Simulation summary

Li3B2Cl9 (C2, #5) | r²SCAN+rVV10 | computed bandgap energy 5.3 eV
Fe3Ir (P4/mmm, #123) | r²SCAN | density 11.73 g/cm^3 | cohesive energy Ec 5.44 eV atom⁻¹ | Fermi-level density of states 0.349 per eV per atom
Mn5Co2GaC (I4mm, #107) | r²SCAN | heat of formation -0.2 eV atom⁻¹
Sr2GaOsO6 (C2, #5) | r²SCAN+rVV10 | volume 12 Å3/atom
RbKIF2 (I4/mmm) | DD-RSH-CAM with spin-orbit coupling | computed bandgap energy 4.0 eV
LuZrHgGa2 (Pmc21) | r²SCAN | density 10.07 g/cm^3 | E_compound − E_competing phases 47 meV atom⁻¹ | cohesive energy Ec 3.79 eV atom⁻¹ | Fermi-level density of states 0.50 per eV per atom
Ba2NiSnO6 (Fm-3m, #225) | PBE+U | volume 14 Å3/atom
LaOs2B2 (Fddd) | r²SCAN | net magnetization 0.0 μB/atom
AgCuF5 (C2/c) | r²SCAN | density 4.79 g/cm^3 | E_compound − E_competing phases -7 meV atom⁻¹ | cohesive energy Ec 3.12 eV atom⁻¹
Li2SiF6 (P4_2/mnm, #136) | HSE06 | volume 10 Å3/atom
SrLaFe2O6 (Cm) | r²SCAN+U (remark: the magnetic order is undecided) | largest site-resolved magnetic moment 3.76 μ_B | spontaneous magnetization 0.00 T | energy change from FM to the most stable non-FM ordering -3 meV per magnetic atom
CaN (C2/m, #12) | HSE06 | net magnetization 0.0 μB/atom
BiB2AsO6 (Pc) | r²SCAN | volume 14 Å3/atom
Sc3MgRu2 (P4/mmm, #123) | r²SCAN | net magnetization 0.0 μB/atom
Nb2FeB2 (P4/mbm) | GGA-PBE | volume 11 Å3/atom
RaBa3Ta2O9 (P-6, #174) | r²SCAN | volume 18 Å3/atom